Computed values

Task: estimate the LDA result for C₇H₃ClN₂O₂ (P1̄, #2) (6 GPa).
Answer: calculated direct band gap 2.176 eV

Q: What does LDA give for V₄Fe₂NiPtSn₄ (I4̄, #82) (fixed Nb₄Fe₂NiPtSn₄ cell)?
A: The calculated direct band gap is 0.420 eV.

Q: What does HSE06@PBE give for MgCdMo₂O₈ (P2, #3)?
A: The calculated direct band gap is 4.188 eV.

Q: What does GW (G₀W₀@HSE06) give for rocksaline MgWN₂?
A: The calculated direct band gap is 2.557 eV.

Q: What does TASK give for Rb₂HfCl₄Br₂ (C2/m, #12) (fixed Cs₂HfCl₄Br₂ cell)?
A: The calculated direct band gap is 5.001 eV.

Q: What does GW (G₀W₀@r2SCAN) give for LiTaS₃ (Pnma, #62) ((010)-plane biaxial strain: +1%)?
A: The calculated direct band gap is 1.601 eV.

Q: What does LDA give for Li₃Hg₂In₃Se₈ (P4̄, #81)?
A: The calculated direct band gap is 0.788 eV.

Q: What does GW (G₀W₀@HSE06) give for wurtzite zinc selenide (P6₃mc, #186) (uniaxially strained by -0.75% along [11̄00])?
A: The calculated direct band gap is 2.865 eV.
In the lab, unstrained ZnSe (wurtzite, P63mc) shows a band gap of 2.8 eV (0 K, direct).

Task: estimate the evGW0@r2SCAN result for TlSbF8 (Amm2).
Answer: calculated direct band gap 4.945 eV and median photon energy of the optical transitions 14.42 eV

Task: estimate the DSH result for triclinic tetrathiafulvalene (C₆H₄S₄) (4.5 GPa).
Answer: calculated direct band gap 2.832 eV

Q: What does r2SCAN0 give for WAlO₄ (C2/m, #12) ((001) in-plane biaxial strain of +2.4%, no out-of-plane cell relaxation)?
A: The calculated direct band gap is 3.302 eV.

Task: estimate the LDA result for C₁₂H₄Br₄O₂ (P2₁/c, #14).
Answer: calculated direct band gap 1.038 eV

Task: estimate the SG4 result for Rb2SrSn2Se4 (C2/m) (on the lattice of Rb2SrSn2S4).
Answer: calculated direct band gap 0.718 eV

Q: What does RS-DDH give for wurtzite-derived Mg₂PN₃ (+1.5% [001] uniaxial strain, lateral dimensions fixed)?
A: The calculated direct band gap is 6.451 eV and the median photon energy of the optical transitions is 11.36 eV.

Q: What does HSE06 give for AgCoS₂ (P6₃/mmc, #194)?
A: The calculated direct band gap is 2.317 eV and the median photon energy of the optical transitions is 4.490 eV.

Task: estimate the HSE06 result for ordered Zr₀.₇₅Hf₀.₂₅O₂ (Pmm2, #25).
Answer: calculated direct band gap 5.907 eV